| crystal | symmetry | case | method | remark | result |
|---|---|---|---|---|---|
| V$_{3}$BaO$_{8}$(001) | P2$_{1}$/m | top layer O, then O and V, from the bulk band edges | HSE | - | ionization potential (IP) 8.74 eV |
| CuZrGe(001) | Pnma | top layer Cu, then Ge | r²SCAN | - | work function Φ 4.51 eV |
| monoclinic Ga$_{2}$O$_{3}$ | - | calcium atom occupying a gallium lattice site next to a nitrogen atom occupying an oxygen lattice site | HSE | Ca_Ga–N_O(+1) has rearranged away from the named sites; the host may rearrange around Ca_Ga–N_O(+1) | metastable (+2/+1) charge transition level above the VBM 1.11 eV; metastable (+2/+1) charge transition level below the CBM 3.07 eV; metastable (+1/0) charge transition level above the VBM 2.28 eV; metastable (+1/0) charge transition level below the CBM 1.90 eV |
| AlGaAg$_{2}$O$_{4}$ | P-3m1 | fluorine atom occupying an oxygen lattice site, 2d site at (1/3, 2/3, 0.08) | r2SCAN with HSE06 band edges | - | (+1/0) charge transition level above the VBM 2.37 eV; (+1/0) charge transition level below the CBM 0.06 eV |
| SrRa$_{2}$Se$_{3}$ | P-3m1 | - | r2SCAN+rVV10 with HSE06 band edges | only lower bounds | p-type doping limit above the VBM -0.32 eV; n-type doping limit below the CBM -1.34 eV |
| BiSbS3 | Pnma | (001) surface, ending in S over Sb | r2SCAN+rVV10 | - | isotropic part of the surface stress tensor (positive for tension) 0.1 N/m |
| K$_{3}$P$_{6}$N$_{11}$ | P4$_{1}$32 | missing nitrogen atom, 12d site (0.12, 0.2, 0.45), in equilibrium with the host's decomposition products | r2SCAN with HSE06 band edges | further charges may be stable | defect formation energy at the valence band maximum (q = +1) -0.40 eV; defect formation energy at the valence band maximum (q = 0) 2.63 eV; defect formation energy at the valence band maximum (q = -1) 6.12 eV; defect formation energy at the valence band maximum (q = -2) 10.49 eV; defect formation energy at the valence band maximum (q = -3) 14.94 eV |
| Al$_{6}$Sr$_{2}$O$_{11}$ | Pnnm | silicon atom occupying an aluminum lattice site, 8h site at (0.12, 0.29, 0.21), under the most favorable growth conditions for the defect | r2SCAN with HSE06 band edges | - | defect formation energy at the valence band maximum (q = +1) -3.52 eV; defect formation energy at the valence band maximum (q = -1) 7.29 eV |
| TiMg$_{3}$SrN$_{4}$ | I4$_{1}$/a | missing titanium atom | HSE | - | (+4/+3) charge transition level above the VBM 0.19 eV; (+4/+3) charge transition level below the CBM 3.41 eV; (+3/+2) charge transition level above the VBM 1.01 eV; (+3/+2) charge transition level below the CBM 2.58 eV; (+2/+1) charge transition level above the VBM 1.92 eV; (+2/+1) charge transition level below the CBM 1.68 eV |
| HfTi2N | Cmmm | (110) surface, ending in half a plane of Hf over Ti | r²SCAN | - | isotropic part of the surface stress tensor (positive for tension) 1.5 N/m |
| Cu$_{2}$Sr$_{2}$S$_{3}$(001) | C2/m | top layer S, then Cu | r²SCAN | - | outward relaxation of surface S atoms relative to the slab center -0.04 Å |
| Ba2La2CoTe2O12 | R-3 | (01-12) surface, ending in LaO over O | r2SCAN+U | - | outward relaxation of surface La atoms relative to the slab center -0.19 Å; outward relaxation of surface O atoms relative to the slab center -0.25 Å |
| Ba3Nb16O23 | Cmmm | neutral Ba vacancy, site 2a at 0 0 0, Ba-rich | r²SCAN | - | formation energy 4.36 eV |
| orthorhombic Sn$_{2}$Ni$_{3}$(100) | - | top layer Sn, then NiSn | r²SCAN | - | outward relaxation of surface Sn atoms relative to the slab center -0.01 Å |
| SiC | F-43m | Al migration by the vacancy mechanism, 3C, on Si's site, paired with a vacancy of Si, charge -2, unpaired electrons: 3 | HSE | The lowest form has the vacancy as far from the guest as the definition allows, so they may repel, and be kept together only by the definition; If the spin changes on the way, to 1 unpaired electrons, the barrier in r2SCAN could be as low as 3.68 eV; If the spin changes on the way, to 1 unpaired electrons, the barrier in HSE06 could be as low as 3.61 eV | energy barrier for three-dimensional migration 3.87 eV; highest transition state energy for dopant hopping 2.79 eV |
| AlN | - | germanium atom occupying an aluminum lattice site next to a missing nitrogen atom | r²SCAN | a lower state of Ge_Al–v_N(-3) may be missing | (-2/-3) charge transition level above the VBM 4.17 eV |